Calculated properties

## MnCo2B (space group I-4)
DFT (r2SCAN) results
net magnetization: 1.52 μB/atom

## U2O5(OH) (space group C2/m)
r²SCAN+U results
cell volume per atom: 15.9 Å3/atom

## Ti4Os7Si6 (space group Im-3m)
DFT-PBE results
enthalpy of formation: -0.55 eV/atom

## Ni6Ga2B (space group Fm-3m)
DFT-PBE results
cell volume per atom: 11.1 Å3/atom

## YPtGa (space group P-62m)
DFT (r2SCAN) results
K0: 119 GPa

## PbMnO3 (space group R32)
the learned potential PET-OMATPES, at its own relaxed structure and not DFT's results
volume of the structure optimised with an ML potential alone: 12.94 Å3/atom
ΔEf (MLIP-only relaxation): -1.540 eV/atom
energy relative to competing phases after MLIP-only relaxation: 217 meV/atom

## CrGeS3 (space group R-3)
DFT-PBE results
ρ: 3.28 g/cm3
formation energy with respect to competing phases: 49 meV/atom
cohesive energy Ec: 3.88 eV/atom

## Cs2PdI2Br4 (space group I4/mmm)
HSEsol results
calculated minimum direct energy gap: 1.04 eV
calculated electronic band gap Eg with SOC included: 0.71 eV
ρ: 4.93 g/cm3
formation energy with respect to competing phases: 29 meV/atom

## Cs2BaSrCl6 (space group Fm-3m)
DFT (r2SCAN) results
enthalpy of formation: -2.60 eV/atom

## BaZnH4 (space group F-43m)
AFQMC on cohesion (with the RPA's size correction) results
cohesive energy from auxiliary-field quantum Monte Carlo: 2.42 eV/atom
relative correlation contribution to the cohesive energy: 31 %

## Li2Mn3Te4 (space group I-42m)
r²SCAN+rVV10 results
remark: the magnetic order is undecided
energy advantage of parallel spin alignment over the best alternative arrangement: -222 meV per magnetic atom

## Na2Be(CO3)2 (space group P-1)
r²SCAN+rVV10 results
ρ: 2.45 g/cm3
formation energy with respect to competing phases: 48 meV/atom
cohesive energy Ec: 5.46 eV/atom